First-principles data

Formula, Symmetry, Case, Functional, Remark, Result
Pt₃Fe₄ intermetallic, R3, -, HSE06 hybrid DFT, -, density of states within about 0.2 eV of the Fermi level 0.184 states/eV per atom; spin polarisation near the Fermi level 36.35 %; largest spin moment on one atom 3.529 μB
CaCu5-type LaNi5, P6/mmm, -, DFT-LDA, -, density of states within about 0.2 eV of the Fermi level 1.206 states/eV per atom; largest spin moment on one atom 0.000 μB
TiTa4Mn5, P4/mmm, -, DFT-LDA, -, density of states within about 0.2 eV of the Fermi level 0.623 states/eV per atom
Ga₅N₄P, I4̄m2, +1% biaxial strain in the (001) plane, DFT (PBEsol), -, "density of states within about 0.2 eV of the Fermi level 0.047 states/eV per atom; energy relative to the unstrained cell 1.464 meV/atom; mean in-plane stress, positive in tension 1.990 GPa"
Ti₄Mn₃Rh intermetallic, P4/mmm, "-4.5% uniaxial strain along [110], other dimensions held", r2SCAN meta-GGA, "doubtful: the average over energy may be far from the value at the Fermi level itself, and can even change the other way", density of states within about 0.2 eV of the Fermi level 0.762 states/eV per atom
indium selenide In₃Se₄, R3̄m, "-3.6% uniaxial strain along [1-100], other dimensions held", rVV10, -, "density of states within about 0.2 eV of the Fermi level 0.186 states/eV per atom; energy relative to the unstrained cell 9.597 meV/atom; uniaxial stress, positive in tension -3.355 GPa"
Ta2MnIn, P4/mmm, on the lattice of Hf2MnIn, SCAN, -, density of states within about 0.2 eV of the Fermi level 0.937 states/eV per atom; mean Fermi velocity 3.026 10⁵ m/s
V4SnC2Se, P-6m2, -, PBEsol+SOC, -, density of states within about 0.2 eV of the Fermi level 0.717 states/eV per atom
GeGa₂Te₄, R3̄m, -, r2SCAN+rVV10, -, density of states within about 0.2 eV of the Fermi level 0.308 states/eV per atom
C15 Ni₂La, -, -, HSEsol, -, density of states within about 0.2 eV of the Fermi level 0.432 states/eV per atom
Pd₅Cu₃ intermetallic, P4/mmm, +1.5% shear strain between [100] and [001], HSE06 hybrid DFT, -, density of states within about 0.2 eV of the Fermi level 0.414 states/eV per atom; energy relative to the unstrained cell 0.836 meV/atom; shear stress 1.297 GPa
YScAu₂Cd₂ intermetallic, P4/mmm, +1.5% biaxial strain in the (110) plane, SCAN, -, density of states within about 0.2 eV of the Fermi level 0.443 states/eV per atom